- La$_2$AgGa$_2$ (No. 12), neutral vacancy on the La sublattice (11-fold site), 30-atom cell, chemical potentials of the pure elements: rMS-RPBEl (remark: doubtful: it includes the strain energy of another functional's geometry) E$_{form}$ 3.05 eV